Relaxed structures from a DFT study of interstitial H near the interface of Si3N4 on Si(111)

They can include metastable forms and reference structures, such as a clean host or a free molecule. Learned potentials proposed many of the starting structures, and made any amorphous part.

A periodic cell (H26N83Si172, net moment 1 μB), relaxed in r2SCAN:
281
Lattice="11.5491 0 0 0 13.3358 0 -0.9832 0.6514 26.3475" pbc="T T T"
Si 7.429 6.509 0.45
Si 1.612 3.39 0.491
Si 11.141 6.687 0.46
Si 3.615 6.926 0.562
Si 11.222 0.312 0.73
Si 5.275 3.601 0.7
Si 1.788 10.184 0.655
Si 5.685 10.208 0.711
Si 3.49 0.188 0.771
Si 9.32 10.238 0.923
Si 9.344 3.388 0.997
Si 7.491 0.183 1.143
Si 1.641 5.692 1.17
Si 11.317 9.002 1.259
Si 7.474 8.856 1.385
Si 5.443 5.764 1.522
Si 3.684 9.099 1.454
Si 1.572 12.397 1.492
Si 5.465 12.406 1.541
Si 3.485 2.385 1.569
Si 7.259 2.478 1.601
Si 9.324 5.668 1.588
Si 11.324 2.413 1.716
Si 9.432 12.42 1.802
Si 1.666 5.696 3.652
Si 11.326 9.018 3.717
Si 7.451 8.984 3.789
Si 3.637 9.054 3.813
Si 3.555 2.394 3.911
Si 7.386 2.421 3.938
Si 9.356 5.718 3.924
Si 5.51 5.751 3.882
Si 1.63 12.398 3.863
Si 5.484 12.407 3.879
Si 11.305 2.384 4.024
Si 9.425 12.393 4.082
Si 1.693 7.905 4.534
Si 3.557 4.63 4.617
Si 9.4 7.953 4.62
Si 7.421 11.25 4.6
Si 3.571 11.271 4.609
Si 1.67 1.259 4.745
Si 5.482 1.284 4.695
Si 9.329 1.307 4.747
Si 7.419 4.631 4.701
Si 11.318 4.632 4.651
Si 5.526 7.957 4.674
Si 11.332 11.212 4.686
Si 1.703 7.904 6.931
Si 5.517 1.267 7.039
Si -0.247 4.608 7.02
Si 3.592 4.601 6.999
Si 7.455 4.619 7.042
Si 9.384 7.938 6.985
Si 5.518 7.957 7.027
Si -0.232 11.268 7.024
Si 3.592 11.273 6.952
Si 7.415 11.274 6.976
Si 1.677 1.272 7.09
Si 9.337 1.284 7.095
Si 1.691 10.14 7.717
Si 9.353 10.172 7.713
Si 5.539 3.496 7.792
Si -0.229 6.825 7.76
Si 3.615 6.805 7.809
Si 7.438 6.841 7.791
Si 5.498 10.185 7.8
Si -0.264 13.512 7.842
Si 3.608 13.465 7.796
Si 1.664 3.51 7.853
Si 9.361 3.5 7.863
Si 7.407 13.485 7.866
H 4.137 4.447 9.66
Si 1.679 10.181 10.04
Si 9.347 10.188 10.036
Si -0.217 6.812 10.107
Si 7.442 6.841 10.142
Si 3.622 13.429 10.131
Si 1.629 3.505 10.234
Si 9.317 3.483 10.241
Si 5.426 3.587 10.172
Si 3.645 6.799 10.185
Si 5.495 10.187 10.163
Si -0.268 13.558 10.212
Si 7.381 13.501 10.261
Si -0.257 9.075 10.716
Si 3.567 2.306 10.845
Si 3.55 9.038 10.838
Si 7.447 9.073 10.842
Si 9.37 5.74 10.875
Si 1.673 12.389 10.877
Si 9.36 12.379 10.885
Si 1.701 5.749 11.014
Si -0.309 2.443 11.121
Si 5.578 5.782 11.15
Si 5.471 12.354 11.119
Si 7.419 2.365 11.175
Si -0.273 9.082 13.003
Si 3.606 2.348 13.134
Si 9.359 5.808 13.194
Si 3.478 9.05 13.151
Si 7.402 9.085 13.159
Si 9.38 12.347 13.207
Si 1.671 12.453 13.213
Si 1.779 5.807 13.402
Si 7.465 2.312 13.644
Si -0.302 2.574 13.554
Si 5.606 5.743 13.584
Si 5.402 12.317 13.56
Si 9.368 8.05 13.877
Si -0.2 11.254 13.888
Si 1.66 1.366 14.031
Si 5.437 8.1 14.007
Si 7.453 11.248 14.028
Si 3.646 4.482 14.087
Si 1.532 8.064 14.077
Si -0.249 5.038 14.206
Si 3.387 11.125 14.176
Si 9.537 1.067 14.295
Si 5.314 1.211 14.341
Si 7.641 4.66 14.35
H 7.642 11.041 15.497
N 9.682 8.225 15.595
N 5.391 8.713 15.627
N 0.148 11.223 15.628
N 1.943 1.453 15.741
N 3.529 3.875 15.689
H 7.094 2.146 15.791
N -0.539 5.873 15.824
N 1.04 8.433 15.801
N 2.999 10.461 15.819
N 9.851 13.586 15.855
N 8.099 4.811 16.045
H 9.366 9.115 15.973
N 4.772 1.229 16.072
H 6.15 8.377 16.218
Si 3.334 2.239 16.313
Si -0.421 7.618 16.316
Si 1.329 10.109 16.325
H 1.528 0.773 16.384
Si 9.728 5.007 16.644
Si 4.301 9.579 16.63
H -0.295 3.167 16.663
Si -0.581 12.399 16.659
N 7.154 2.248 16.804
N 10.281 3.383 16.847
Si 8.766 13.359 17.192
Si 7.105 3.94 17.263
Si 4.025 4.394 17.275
N 7.045 13.011 17.262
Si 5.943 1.15 17.373
N 5.631 4.618 17.504
H 3.224 7.634 17.508
H 8.192 7.845 17.537
H 3.519 12.434 17.578
H 1.992 5.429 17.666
N 5.221 10.575 17.678
N 9.672 11.905 17.661
N 0.651 13.057 17.733
N 3.659 8.509 17.793
N 3.252 2.873 17.892
N 2.933 5.529 18.033
N 10.845 8.156 18.048
N 0.997 10.403 18.026
Si 6.615 11.504 18.035
H 0.311 0.558 18.203
N 9.594 5.8 18.17
Si 9.647 2.712 18.28
N 9.388 1.039 18.429
Si 9.284 7.425 18.406
N 7.854 10.358 18.528
N 3.223 12.164 18.512
N 8.173 3.606 18.641
Si 1.558 11.94 18.712
H 10.125 5.377 18.923
N 5.133 1.433 19.015
Si 0.091 9.338 19.041
Si 9.248 11.212 19.135
H 0.165 3.503 19.153
Si 4.457 11.159 19.178
Si 4.44 8.376 19.3
N -0.593 2.891 19.427
N 6.133 8.113 19.367
H 7.338 1.068 19.544
Si 3.759 2.55 19.452
N 5.893 12.068 19.482
Si 3.076 5.573 19.744
Si 7.349 9.253 19.678
Si 8.699 0.665 19.941
H 1.645 1.69 19.919
N 8.482 7.775 19.997
N 10.349 10.157 20.006
N 3.712 7.118 20.147
Si 7.792 4.178 20.172
Si 5.587 13.585 20.169
N 4.061 4.154 20.271
N 6.605 5.413 20.283
N 4.132 9.813 20.264
N 8.6 12.326 20.31
N 1.187 8.999 20.357
N 1.508 11.967 20.445
N 2.438 1.97 20.491
N 1.522 6.105 20.531
Si 6.831 7.011 20.467
Si 2.205 7.684 20.829
H 9.086 7.878 20.821
N 9.285 4.52 20.934
Si 10.38 3.156 21
N 9.176 1.813 21.154
N 6.775 3.237 21.231
Si 5.505 4.409 21.219
N 7.205 9.935 21.216
N 4.374 12.957 21.265
Si 1.365 10.488 21.373
N 6.573 0.654 21.569
Si 2.772 12.51 21.621
Si 7.745 11.55 21.712
N 0.339 3.911 21.785
Si 10.216 10.105 21.785
Si 0.665 5.572 21.903
Si 7.614 1.96 21.97
Si 3.773 9.646 22.034
N 6.53 7.355 22.14
Si 2.07 1.954 22.205
N 2.747 10.933 22.338
N 2.736 8.254 22.375
Si 9.428 5.039 22.522
N -0.84 6.209 22.519
Si 6.607 8.975 22.547
N 0.152 10.44 22.519
N 9.124 11.172 22.602
Si 5.492 13.138 22.572
N 9.612 8.7 22.757
N 2.423 13.672 22.771
N 5.183 4.989 22.864
N 6.535 11.892 23.008
H 2.608 5.485 23.103
N 5.083 9.549 23.067
N 0.595 1.915 23.188
N 3.331 2.692 23.242
N 8.053 5.507 23.317
N 1.687 5.885 23.285
N 9.953 3.62 23.407
Si 6.454 6.113 23.385
Si 0.102 3.523 23.488
Si 10.486 7.479 23.648
N 7.815 1.906 23.666
Si 1.979 7.546 23.773
Si 8.91 9.926 23.793
Si 3.299 1.075 24.027
Si 4.389 3.854 23.995
N 4.964 13.91 24.012
N 0.429 8.211 24.133
N 7.292 9.534 24.083
Si 5.948 10.655 24.071
Si 0.201 9.95 24.177
Si 6.359 1.531 24.558
Si 9.124 2.673 24.585
Si 0.586 1.704 24.896
N 5.605 2.992 24.866
N 10.18 10.175 24.905
Si 8.352 5.705 24.999
H 3.915 7.971 24.962
H 2.045 11.188 24.971
N 6.728 6.452 25.149
N 9.681 6.878 25.123
N 0.637 3.485 25.161
H 6.289 3.668 25.203
N 2.969 7.663 25.168
H 4.946 12.258 25.217
N 10.349 1.467 25.35
H 3.335 5.549 25.317
N 1.143 10.836 25.266
H 10.142 11.106 25.303
N 2.163 0.991 25.381
N 3.865 4.688 25.386
N 5.056 11.254 25.374
N 8.538 4.039 25.594
H 7.671 13.327 25.595
H 8.143 11.283 25.835
N 7.072 0.765 25.858

A periodic cell (H26N83Si172, net moment 1 μB), relaxed in r2SCAN:
281
Lattice="11.5491 0 0 0 13.3358 0 -0.9832 0.6514 26.3475" pbc="T T T"
Si 7.424 6.51 0.447
Si 1.608 3.391 0.491
Si 11.132 6.688 0.462
Si 3.61 6.928 0.563
Si 11.22 0.313 0.732
Si 5.272 3.602 0.7
Si 1.784 10.185 0.657
Si 5.682 10.209 0.712
Si 3.488 0.188 0.772
Si 9.315 10.241 0.924
Si 9.34 3.389 0.998
Si 7.488 0.186 1.147
Si 1.632 5.694 1.165
Si 11.312 9.004 1.259
Si 7.47 8.857 1.385
Si 5.44 5.766 1.518
Si 3.68 9.101 1.455
Si 1.57 12.398 1.494
Si 5.462 12.407 1.543
Si 3.482 2.386 1.569
Si 7.256 2.48 1.604
Si 9.314 5.668 1.593
Si 11.32 2.414 1.717
Si 9.43 12.422 1.804
Si 1.646 5.702 3.644
Si 11.318 9.019 3.717
Si 7.445 8.988 3.79
Si 3.631 9.057 3.814
Si 3.553 2.394 3.911
Si 7.383 2.424 3.941
Si 9.335 5.716 3.932
Si 5.508 5.758 3.876
Si 1.628 12.4 3.865
Si 5.481 12.409 3.882
Si 11.301 2.386 4.025
Si 9.422 12.395 4.084
Si 1.685 7.908 4.532
Si 3.549 4.64 4.587
Si 11.301 4.634 4.649
Si 9.391 7.953 4.622
Si 3.567 11.274 4.613
Si 7.418 11.252 4.603
Si 1.666 1.262 4.745
Si 5.484 1.287 4.698
Si 7.397 4.626 4.722
Si 5.52 7.961 4.675
Si 11.329 11.214 4.688
Si 9.326 1.309 4.75
Si 1.684 7.905 6.928
Si 5.527 1.254 7.039
Si 3.542 4.641 6.957
Si 11.259 4.608 7.016
Si 9.374 7.94 6.986
Si 5.515 7.962 7.028
Si -0.234 11.273 7.026
Si 3.585 11.272 6.957
Si 7.413 11.272 6.978
Si 1.687 1.281 7.089
Si 9.339 1.283 7.098
Si 7.404 4.621 7.068
Si 1.686 10.139 7.72
Si 9.353 10.173 7.715
Si 1.635 3.528 7.835
Si -0.245 6.823 7.761
Si 3.604 6.821 7.804
Si 7.428 6.843 7.801
Si 5.495 10.188 7.803
Si -0.255 13.519 7.842
Si 3.615 13.466 7.798
Si 5.433 3.448 7.909
Si 9.326 3.494 7.874
Si 7.417 13.479 7.87
H 3.972 2.991 8.485
Si 1.7 10.178 10.042
Si 9.36 10.178 10.038
Si -0.225 6.817 10.108
Si 7.426 6.833 10.149
Si 3.647 13.471 10.133
Si 1.667 3.523 10.22
Si 3.636 6.777 10.175
Si 5.503 10.188 10.167
Si -0.244 13.55 10.213
Si 5.624 3.505 10.315
Si 9.364 3.477 10.25
Si 7.41 13.482 10.268
Si -0.243 9.076 10.717
Si 3.638 2.368 10.838
Si 3.567 9.019 10.839
Si 7.454 9.068 10.844
Si 9.364 5.738 10.877
Si 1.707 12.397 10.875
Si 9.383 12.365 10.886
Si 1.688 5.753 11.014
Si -0.257 2.443 11.117
Si 5.565 5.731 11.126
Si 5.481 12.36 11.121
Si 7.489 2.337 11.202
Si -0.27 9.078 13.004
Si 3.606 2.342 13.134
Si 9.361 5.804 13.196
Si 3.483 9.042 13.152
Si 7.404 9.08 13.162
Si 9.388 12.342 13.208
Si 1.679 12.448 13.213
Si 1.782 5.803 13.403
Si -0.29 2.569 13.553
Si 5.599 5.733 13.569
Si 5.409 12.315 13.562
Si 7.484 2.299 13.665
Si 9.371 8.046 13.878
Si -0.193 11.25 13.888
Si 1.667 1.359 14.035
Si 5.441 8.088 14.008
Si 7.459 11.244 14.029
Si 3.645 4.472 14.09
Si 1.535 8.059 14.078
Si -0.246 5.033 14.206
Si 3.394 11.12 14.175
Si 9.544 1.063 14.299
Si 5.317 1.209 14.343
Si 7.642 4.656 14.348
H 7.649 11.038 15.498
N 9.685 8.223 15.596
N 5.395 8.7 15.629
N 0.155 11.22 15.628
N 1.948 1.447 15.746
N 3.527 3.874 15.694
H 7.093 2.145 15.796
N -0.538 5.87 15.824
N 1.043 8.428 15.802
N 3.005 10.453 15.817
N 9.858 13.582 15.858
N 8.095 4.813 16.045
H 9.371 9.114 15.972
N 4.775 1.227 16.074
H 6.151 8.361 16.221
Si 3.337 2.237 16.317
Si -0.418 7.615 16.317
Si 1.335 10.105 16.326
H 1.531 0.769 16.39
Si 9.725 5.006 16.642
Si 4.307 9.572 16.63
H -0.299 3.165 16.66
Si -0.576 12.395 16.66
N 7.153 2.25 16.808
N 10.277 3.381 16.843
Si 8.771 13.356 17.194
Si 7.103 3.942 17.265
Si 4.024 4.393 17.279
N 7.049 13.009 17.264
Si 5.945 1.149 17.376
N 5.629 4.62 17.508
H 3.227 7.629 17.509
H 8.193 7.846 17.538
H 3.521 12.432 17.578
H 1.989 5.425 17.671
N 5.224 10.571 17.677
N 9.676 11.902 17.663
N 0.654 13.054 17.735
N 3.662 8.504 17.794
N 3.253 2.871 17.895
N 2.93 5.527 18.037
N 10.847 8.154 18.05
N 1.001 10.399 18.026
Si 6.618 11.502 18.035
H 0.312 0.555 18.204
N 9.593 5.799 18.168
Si 9.645 2.711 18.279
N 9.389 1.038 18.429
Si 9.285 7.424 18.406
N 7.856 10.357 18.529
N 3.225 12.161 18.511
N 8.172 3.607 18.642
Si 1.56 11.936 18.713
H 10.128 5.377 18.919
N 5.134 1.431 19.018
Si 0.093 9.336 19.042
H 0.164 3.505 19.149
Si 9.251 11.21 19.136
Si 4.459 11.155 19.176
Si 4.441 8.373 19.301
N -0.594 2.893 19.424
N 6.134 8.112 19.368
H 7.339 1.067 19.545
Si 3.759 2.548 19.454
N 5.893 12.066 19.481
Si 3.075 5.57 19.747
Si 7.349 9.252 19.679
Si 8.7 0.664 19.941
H 1.644 1.694 19.919
N 8.483 7.773 19.998
N 10.35 10.155 20.008
Si 7.791 4.176 20.173
N 3.713 7.116 20.15
Si 5.588 13.582 20.171
N 4.061 4.152 20.274
N 6.605 5.411 20.285
N 4.133 9.811 20.264
N 8.601 12.325 20.311
N 1.188 8.997 20.358
N 1.51 11.965 20.447
N 2.438 1.967 20.493
N 1.522 6.104 20.533
Si 6.832 7.01 20.468
Si 2.205 7.682 20.831
H 9.087 7.875 20.821
N 9.285 4.519 20.935
Si 10.38 3.156 20.997
N 9.178 1.812 21.154
N 6.774 3.235 21.232
Si 5.505 4.407 21.22
N 7.205 9.935 21.216
N 4.375 12.956 21.267
Si 1.366 10.487 21.375
N 6.576 0.65 21.569
Si 2.773 12.508 21.622
Si 7.745 11.55 21.713
N 0.337 3.91 21.786
Si 10.216 10.104 21.786
Si 0.663 5.571 21.905
Si 7.615 1.958 21.971
Si 3.773 9.644 22.035
N 6.53 7.354 22.14
Si 2.069 1.952 22.206
N 2.747 10.931 22.34
N 2.735 8.253 22.377
Si 9.427 5.037 22.524
N -0.842 6.208 22.521
Si 6.607 8.974 22.548
N 0.152 10.439 22.52
N 9.124 11.172 22.603
Si 5.493 13.137 22.574
N 9.611 8.7 22.758
N 2.424 13.669 22.772
N 5.182 4.989 22.864
N 6.535 11.89 23.01
H 2.606 5.484 23.105
N 5.083 9.547 23.068
N 0.594 1.913 23.188
N 3.33 2.691 23.243
N 8.05 5.505 23.317
N 1.685 5.884 23.287
N 9.952 3.62 23.412
Si 6.453 6.113 23.384
Si 0.1 3.521 23.489
Si 10.484 7.478 23.649
N 7.814 1.906 23.668
Si 1.977 7.545 23.775
Si 8.909 9.926 23.794
Si 3.299 1.073 24.028
Si 4.388 3.854 23.996
N 4.965 13.91 24.013
N 0.427 8.21 24.135
N 7.292 9.533 24.085
Si 5.947 10.654 24.073
Si 0.199 9.949 24.179
Si 6.358 1.532 24.559
Si 9.122 2.673 24.588
Si 0.584 1.703 24.897
N 5.604 2.992 24.867
N 10.179 10.175 24.907
Si 8.348 5.704 24.999
H 3.913 7.97 24.965
H 2.044 11.187 24.974
N 6.725 6.452 25.147
N 9.675 6.879 25.125
N 0.636 3.483 25.162
H 6.287 3.67 25.204
N 2.966 7.663 25.17
H 4.946 12.257 25.217
H 3.332 5.549 25.317
N 1.141 10.836 25.268
H 10.14 11.107 25.302
N 2.162 0.99 25.382
N 10.347 1.467 25.351
N 3.862 4.688 25.386
N 5.054 11.254 25.375
N 8.534 4.039 25.596
H 7.67 13.331 25.6
H 8.14 11.285 25.835
N 7.071 0.768 25.862

A periodic cell (H26N83Si172, net moment 1 μB), relaxed in r2SCAN:
281
Lattice="11.5491 0 0 0 13.3358 0 -0.9832 0.6514 26.3475" pbc="T T T"
Si 7.417 6.517 0.445
Si 1.6 3.398 0.488
Si 11.122 6.698 0.457
Si 3.602 6.938 0.56
Si 11.213 0.32 0.734
Si 5.264 3.61 0.699
Si 1.776 10.193 0.657
Si 5.677 10.22 0.717
Si 3.482 0.194 0.771
Si 9.308 10.252 0.923
Si 9.331 3.396 1.001
Si 1.619 5.707 1.149
Si 7.481 0.197 1.151
Si 11.302 9.013 1.257
Si 7.464 8.867 1.387
Si 5.431 5.775 1.516
Si 3.675 9.111 1.454
Si 1.563 12.405 1.494
Si 3.473 2.391 1.563
Si 7.245 2.49 1.611
Si 9.306 5.676 1.593
Si 5.456 12.42 1.553
Si 11.312 2.422 1.718
Si 9.422 12.431 1.808
Si 1.624 5.721 3.617
Si 11.306 9.033 3.713
Si 7.436 9.002 3.791
Si 3.623 9.069 3.812
Si 3.534 2.406 3.902
Si 9.322 5.728 3.934
Si 5.489 5.769 3.873
Si 1.616 12.409 3.865
Si 5.47 12.433 3.897
Si 7.366 2.437 3.952
Si 11.286 2.397 4.026
Si 9.411 12.408 4.088
Si 1.672 7.921 4.521
Si 11.293 4.647 4.646
Si 3.514 4.655 4.55
Si 9.382 7.965 4.621
Si 3.558 11.286 4.613
Si 7.406 11.268 4.611
Si 1.652 1.271 4.743
Si 5.458 1.317 4.723
Si 7.381 4.643 4.725
Si 5.511 7.971 4.672
Si 11.317 11.224 4.689
Si 9.311 1.321 4.756
Si 3.545 4.631 6.915
Si 1.683 7.916 6.916
Si 11.276 4.619 7.015
Si 5.507 7.971 7.024
Si 9.372 7.957 6.986
Si -0.241 11.28 7.028
Si 3.582 11.28 6.957
Si 7.401 11.299 6.987
Si 1.662 1.281 7.087
Si 5.477 1.296 7.081
Si 9.321 1.296 7.105
Si 7.422 4.648 7.077
Si 1.682 10.146 7.717
Si 9.344 10.189 7.718
Si 1.652 3.525 7.832
Si -0.242 6.835 7.758
Si 3.594 6.813 7.778
Si 7.428 6.869 7.805
Si 5.491 10.196 7.805
Si -0.276 13.522 7.847
Si 3.584 13.469 7.812
Si 5.493 3.545 7.869
Si 9.339 3.507 7.881
Si 7.39 13.512 7.891
H 4.485 4.32 8.88
Si 1.703 10.163 10.041
Si 9.363 10.17 10.041
Si -0.217 6.808 10.107
Si 3.64 13.451 10.144
Si 1.685 3.516 10.214
Si 3.648 6.759 10.155
Si 7.432 6.827 10.153
Si 5.505 10.181 10.169
Si -0.246 13.544 10.217
Si 5.648 3.467 10.308
Si 9.371 3.469 10.259
Si 7.416 13.474 10.286
Si -0.24 9.065 10.717
Si 3.647 2.349 10.833
Si 3.573 9.002 10.833
Si 7.456 9.062 10.847
Si 9.372 5.731 10.879
Si 1.7 12.379 10.879
Si 9.387 12.353 10.893
Si 1.701 5.746 11.008
Si -0.243 2.437 11.115
Si 5.573 5.706 11.119
Si 5.483 12.351 11.126
Si 7.515 2.312 11.238
Si -0.265 9.073 13.005
Si 3.627 2.341 13.129
Si 3.489 9.033 13.149
Si 9.369 5.799 13.198
Si 7.41 9.076 13.165
Si 9.392 12.339 13.215
Si 1.681 12.44 13.213
Si 1.789 5.798 13.399
Si -0.278 2.564 13.551
Si 5.611 5.724 13.562
Si 5.412 12.308 13.565
Si 7.507 2.286 13.684
Si 9.376 8.041 13.879
Si -0.19 11.245 13.892
Si 1.681 1.355 14.025
Si 5.447 8.081 14.006
Si 7.463 11.239 14.033
Si 3.655 4.471 14.086
Si 1.541 8.054 14.079
Si -0.238 5.028 14.207
Si 3.397 11.112 14.174
Si 9.557 1.059 14.308
Si 5.332 1.202 14.346
Si 7.65 4.649 14.351
H 7.649 11.033 15.503
N 9.69 8.218 15.598
N 5.395 8.687 15.63
N 0.159 11.213 15.632
N 1.961 1.442 15.736
N 3.534 3.87 15.69
H 7.1 2.144 15.802
N -0.532 5.866 15.825
N 1.048 8.423 15.803
N 3.009 10.447 15.816
N 9.87 13.578 15.864
N 8.098 4.815 16.048
H 9.374 9.108 15.974
N 4.782 1.224 16.074
H 6.148 8.344 16.224
Si 3.345 2.234 16.314
Si -0.414 7.61 16.318
Si 1.339 10.099 16.327
H 1.544 0.761 16.377
Si 9.729 5.005 16.643
Si 4.311 9.566 16.629
H -0.299 3.162 16.662
Si -0.57 12.389 16.664
N 7.156 2.252 16.814
N 10.277 3.379 16.844
Si 8.778 13.353 17.197
Si 7.104 3.944 17.267
Si 4.025 4.392 17.277
N 7.055 13.009 17.265
Si 5.95 1.149 17.379
N 5.63 4.622 17.509
H 3.229 7.628 17.511
H 8.194 7.844 17.539
H 3.524 12.431 17.578
H 1.989 5.424 17.668
N 5.228 10.569 17.675
N 9.682 11.9 17.667
N 0.661 13.052 17.733
N 3.663 8.503 17.795
N 3.256 2.869 17.892
N 2.929 5.525 18.035
N 1.004 10.397 18.028
Si 6.62 11.502 18.034
N 10.848 8.153 18.051
H 0.321 0.555 18.199
N 9.598 5.799 18.169
Si 9.645 2.712 18.281
N 9.391 1.038 18.432
Si 9.286 7.423 18.408
N 7.857 10.356 18.531
N 3.228 12.158 18.511
N 8.173 3.609 18.645
Si 1.564 11.934 18.713
H 10.137 5.378 18.919
N 5.134 1.43 19.018
Si 0.094 9.336 19.043
Si 9.251 11.21 19.139
H 0.164 3.506 19.151
Si 4.462 11.152 19.175
Si 4.441 8.372 19.303
N -0.595 2.896 19.426
N 6.134 8.112 19.369
H 7.34 1.068 19.545
Si 3.758 2.548 19.453
N 5.894 12.065 19.48
Si 3.073 5.57 19.746
Si 7.349 9.252 19.681
Si 8.7 0.665 19.943
H 1.645 1.687 19.918
N 8.483 7.774 20
N 10.351 10.155 20.01
N 3.711 7.115 20.15
Si 7.79 4.178 20.175
Si 5.587 13.581 20.171
N 4.059 4.152 20.272
N 6.603 5.413 20.288
N 4.133 9.811 20.265
N 8.601 12.326 20.312
N 1.187 8.997 20.36
N 1.51 11.965 20.446
N 2.435 1.97 20.491
N 1.52 6.104 20.534
Si 6.831 7.011 20.47
Si 2.205 7.682 20.831
H 9.087 7.876 20.823
N 9.282 4.52 20.938
Si 10.377 3.158 20.998
N 9.176 1.814 21.157
N 6.771 3.235 21.232
Si 5.502 4.408 21.22
N 7.203 9.937 21.218
N 4.375 12.956 21.268
Si 1.364 10.487 21.376
N 6.576 0.65 21.569
Si 2.772 12.509 21.622
Si 7.743 11.553 21.714
N 0.334 3.912 21.788
Si 10.214 10.107 21.787
Si 0.66 5.574 21.906
Si 7.613 1.96 21.972
Si 3.772 9.646 22.036
N 6.526 7.358 22.141
Si 2.064 1.955 22.205
N 2.746 10.932 22.341
N 2.735 8.254 22.376
Si 9.422 5.04 22.526
N 10.704 6.21 22.522
N 0.15 10.442 22.521
Si 6.604 8.977 22.55
N 9.122 11.175 22.604
Si 5.492 13.139 22.575
N 9.607 8.703 22.757
N 2.42 13.672 22.769
N 5.176 4.991 22.863
N 6.533 11.893 23.013
H 2.603 5.489 23.104
N 5.08 9.551 23.071
N 0.588 1.914 23.188
N 3.324 2.694 23.243
N 8.044 5.507 23.316
N 1.682 5.888 23.287
N 9.947 3.624 23.416
Si 6.447 6.115 23.383
Si 0.094 3.522 23.49
Si 10.479 7.481 23.649
N 7.809 1.91 23.669
Si 1.973 7.55 23.774
Si 8.906 9.928 23.794
Si 3.294 1.076 24.026
Si 4.381 3.858 23.995
N 4.961 13.914 24.012
N 0.423 8.213 24.134
N 7.289 9.536 24.087
Si 5.945 10.658 24.077
Si 0.196 9.953 24.179
Si 6.352 1.538 24.561
Si 9.116 2.677 24.591
Si 0.579 1.704 24.897
N 5.596 2.997 24.868
N 10.175 10.178 24.907
Si 8.341 5.709 24.998
H 3.909 7.98 24.963
H 2.039 11.192 24.975
N 6.717 6.457 25.147
N 9.665 6.886 25.122
N 0.632 3.485 25.162
H 6.278 3.674 25.207
N 2.962 7.672 25.168
H 4.944 12.265 25.218
H 3.327 5.556 25.314
N 1.136 10.841 25.269
H 10.136 11.111 25.301
N 2.157 0.99 25.38
N 10.341 1.472 25.353
N 3.855 4.694 25.385
N 5.052 11.262 25.379
N 8.525 4.044 25.599
H 7.662 13.339 25.606
H 8.134 11.298 25.834
N 7.063 0.777 25.866
